Simulation summary

rVV10 gives Zr₃SeS₅ (space group #146) (+1% (0001) biaxial strain, out-of-plane dimension fixed) a lowest optical-branch frequency at the BZ center (negative for an imaginary mode) of 57.96 cm-1.
r²SCAN+rVV10 gives L12 Pd₃Fe (under 10 GPa pressure) a net spin moment of 1.10 μB per atom. As measured, Pd3Fe (Cu3Au type, Pm-3m) at ambient pressure has a saturation moment per atom of 1.09 μB (0 K, ordered state).
r²SCAN+SOC gives V₂W₃C₅ (space group #187) a calculated E_gap of 0.00 eV.
r2SCAN meta-GGA predicts that MgRuY₂ (space group #123) has a theoretical density of 5.196 g/cc, a mean NN distance of 3.058 Å, a lattice parameter a of 3.438 Å, a c lattice constant of 8.197 Å and a mean distance d_avg of the 14 nearest atoms from the Mg site of 3.545 Å.
HSE06 hybrid DFT gives NiNb₄ (space group #12) (fixed Nb₄Pd cell) an electronic density of states near the Fermi level (within about 0.2 eV) of 0.733 states/eV per atom.
DFT (PBEsol) gives GaAl2P3 (space group Imm2) (+3% biaxial strain in the (001) plane) a lattice parameter a of 3.978 Å, a unit cell dimension b of 11.93 Å, a c lattice constant of 5.290 Å, a theoretical density of 2.865 g/cc, a mean NN distance of 2.387 Å and a shortest Al–X distance (X in the first shell) of 2.388 Å.
HSE06 hybrid DFT predicts that Ag2Au (space group I4/mmm) (+2% biaxial strain in the (001) plane) has a lowest optical-branch frequency at the BZ center (negative for an imaginary mode) of 80.05 cm-1.
mBJ predicts that Pb₃SnCl₈ (space group #8) (remark: doubtful) has a directional harmonic mean hole mass ⟨1/m_h*⟩⁻¹ of 3.506 m_e.